{"compound": "Ga2AlAs3", "space_group": "I-4m2", "system": "+1% biaxial strain in the (001) plane", "method": "DFT-r2SCAN", "volume [Å³ per atom]": 23.2}
{"compound": "monoclinic ScGa2Y3N6", "space_group": "#12", "method": "DFT-r2SCAN", "mean distance from the Y site to its 6 nearest neighbours [Å]": 2.371}
{"compound": "B13C2", "space_group": "R-3m", "system": "-0.75% biaxial strain in the (10-10) plane", "method": "DFT-PBE", "density of states within about 0.4 eV of the Fermi level [states/eV per atom]": 0.204, "energy relative to the unstrained cell [meV/atom]": 1.597, "mean in-plane stress, positive in tension [GPa]": -3.990}
{"compound": "MgZnGeO4", "space_group": "Imma", "system": "+2% uniaxial strain along [100], other dimensions held", "method": "AM05", "theoretical band gap [eV]": 1.83}
{"compound": "monoclinic CuAsCl4", "space_group": "#12", "method": "PBE+D3(BJ)", "volume [Å³ per atom]": 22.9}
{"compound": "cubic Ni2AuBi", "space_group": "#225", "method": "MACE-MPA-0 (machine-learned potential)", "remark": "without LO-TO splitting", "highest zone-center phonon [cm⁻¹]": 115}
{"compound": "In2Ga4N3As3", "space_group": "P3m1", "method": "PET-OMat-S (machine-learned potential)", "lowest optical phonon at the zone centre (negative if imaginary) [cm⁻¹]": -25.03}
{"compound": "monoclinic Fe7Ni", "space_group": "#12", "method": "PET-OMat-S (machine-learned potential)", "remark": "without LO-TO splitting", "highest zone-center phonon [cm⁻¹]": 304}
{"compound": "GaAlNAs", "space_group": "Cm", "system": "Cm order with 58% unlike pairs", "method": "DFT-PBE", "density of states within about 0.4 eV of the Fermi level [states/eV per atom]": 0.051}
{"compound": "AlNbO4", "space_group": "I-4m2", "method": "SevenNet-l3i5 (machine-learned potential)", "bulk modulus [GPa]": 170}
{"compound": "In4Ga4P3As5", "space_group": "P3m1", "method": "MACE-MPA-0 (machine-learned potential)", "bulk modulus [GPa]": 59}
{"compound": "monoclinic Fe2GaP", "space_group": "#4", "system": "+4.5% biaxial strain in the (001) plane, other dimensions held", "method": "PET-OMat-S (machine-learned potential)", "energy relative to the unstrained cell [meV/atom]": 41.40, "mean in-plane stress, positive in tension [GPa]": 10.71}
{"compound": "Ag4CuAl5", "space_group": "P-6m2", "system": "-0.75% uniaxial strain along [0001]", "method": "DFT-PBEsol", "remark": "doubtful", "energy relative to the unstrained cell [meV/atom]": 0.579}
{"compound": "Ge3Si5", "space_group": "P3m1", "system": "-1% biaxial strain in the (0001) plane", "method": "Tersoff (force field)", "volume [Å³ per atom]": 20.6}
{"compound": "Cd2SeTe", "space_group": "R3m", "system": "+2% biaxial strain in the (0001) plane", "method": "PET-OMAD-S (machine-learned potential)", "volume [Å³ per atom]": 31.8}
{"compound": "monoclinic ZrMoS4", "space_group": "#10", "method": "rev-vdW-DF2", "lattice constant a [Å]": 5.774, "lattice constant b [Å]": 3.401, "lattice constant c [Å]": 5.913, "density [g/cm³]": 4.510, "mean distance to the nearest neighbour [Å]": 2.465, "β of the conventional cell [°]": 90.23}
{"compound": "orthorhombic titanium orthosilicate", "space_group": "#51", "system": "on the lattice of SnSiO4", "method": "DFT-PBE", "theoretical band gap [eV]": 2.89}
{"compound": "monoclinic FeNiB2", "space_group": "#11", "system": "-0.8% uniaxial strain along [001]", "method": "DFT-PBEsol", "energy relative to the unstrained cell [meV/atom]": 0.111, "uniaxial stress, positive in tension [GPa]": -1.543}
{"compound": "trigonal Al3P2As", "space_group": "#156", "system": "+2.25% shear strain between [11-20] and [1-100]", "method": "DFT (LDA)", "remark": "doubtful", "electron effective mass [electron masses]": 0.32}
{"compound": "monoclinic GST", "space_group": "#8", "system": "+1.2% uniaxial strain along [001]", "method": "PET-OMat-S (machine-learned potential)", "energy relative to the unstrained cell [meV/atom]": 0.714, "uniaxial stress, positive in tension [GPa]": 0.567}
{"compound": "Hf3ZrSe8", "system": "sheet, +1.5% uniaxial strain along a shortest lattice vector", "method": "HSE03", "theoretical band gap [eV]": 1.10}
{"compound": "cubic IrMnSb", "space_group": "#216", "system": "on the lattice of NiMnSb", "method": "DFT-PBEsol", "magnetic moment [μB per atom]": 1.00, "expt.": "unstrained IrMnSb (C1_b half-Heusler, F-43m): saturation moment per atom = 1.27 μB"}
{"compound": "monoclinic Cd2MnZnTe4", "space_group": "#8", "system": "+3% uniaxial strain along [100]", "method": "r2SCAN0", "magnetic moment [μB per atom]": 0.62}
{"compound": "hexagonal IrCoGe", "space_group": "#194", "system": "at 12 GPa", "method": "revPBE", "density of states within about 0.2 eV of the Fermi level [states/eV per atom]": 0.647}